When neutral $\mathrm{Zr_{Cu}}$ in tetragonal TaZrCu intermetallic (I4mm, No. 107) (27 atoms per supercell, pure elements as reference) is calculated with r2SCAN, the defect formation energy is 1.55 eV.

When a neutral C vacancy in Si4Ge3C (P-43m) (32-atom cell, from the pure elements) is calculated with LDA (remark: doubtful: it includes the strain energy of another functional's geometry), the defect formation energy is -0.02 eV.

We ran PBE on a neutral Li vacancy in LiZn3 (P63/mmc) (24-atom cell, Zn-rich) and found that its defect formation energy is 0.45 eV.

We ran r2SCAN on neutral $\mathrm{Mg_{Zn}}$ in rhombohedral ordered Mg$_{0.75}$Zn$_{0.25}$O (R$\bar{3}$m, No. 166) (32 atoms per supercell, pure elements as reference) (remark: doubtful: it includes the strain energy of another functional's geometry) and found that its defect formation energy is -2.95 eV.

When a neutral Sb-on-Bi antisite (site 1 of 2) in GeBi2Sb2Te7 (P3m1) (36-atom cell, from the pure elements) is calculated with PET-MAD-S 1.6 (machine-learned potential) (remark: doubtful: it includes the strain energy of another functional's geometry), the defect formation energy is 0.27 eV.

When neutral $\mathrm{Se_{i}}$ in tetragonal ordered CuGa$_{0.5}$Al$_{0.5}$Se$_{2}$ (I$\bar{4}$, No. 82) (40 atoms per supercell, pure elements as reference) is calculated with optB86b-vdW (remark: doubtful: it includes the strain energy of another functional's geometry), the defect formation energy is 2.80 eV.

We ran MACE-MPA-0 (machine-learned potential) on neutral $\mathrm{Sb_{Zn}}$ (site 5 of 6) in monoclinic Li$_{2}$Zn$_{2}$GaSb (lithium zinc gallium antimonide) (Pm, No. 6) (36 atoms per supercell, pure elements as reference) and found that its defect formation energy is 0.69 eV.

We ran SevenNet-l3i5 (machine-learned potential) on neutral $\mathrm{V_{Au}}$ (8-fold site) in rhombohedral InAu$_{2}$BiSb$_{2}$ (indium gold bismuth antimonide) (R3m, No. 160) (24 atoms per supercell, pure elements as reference) (remark: doubtful: it relaxed to a cell whose proportions differ from the given one's by over 8%) and found that its defect formation energy is 0.42 eV.

We ran MACE-MPA-0 (machine-learned potential) on neutral $\mathrm{V_{Si}}$ (site 2 of 4) in monoclinic ordered Ge$_{0.2}$Si$_{0.8}$ (C2/m, No. 12) (Si-rich case, periodic cell with 30 atoms) and found that its defect formation energy is 2.27 eV.

We ran PET-OMat-S+D3(BJ) (machine-learned potential) on neutral $\mathrm{Cu_{i}}$ in trigonal ordered Mg$_{0.25}$Zn$_{0.75}$S (P3m1, No. 156) (32 atoms per supercell, pure elements as reference) and found that its defect formation energy is 1.87 eV.

We ran LDA on a neutral O interstitial in In2GaPAs2 (P-4m2) (24-atom cell, from the pure elements) (remark: doubtful: it includes the strain energy of another functional's geometry) and found that its defect formation energy is -2.11 eV.

When neutral $\mathrm{N_{i}}$ in rock-salt ZrN (Fm$\bar{3}$m, No. 225) (Zr-rich case, periodic cell with 32 atoms) is calculated with PBEsol, the defect formation energy is 6.95 eV.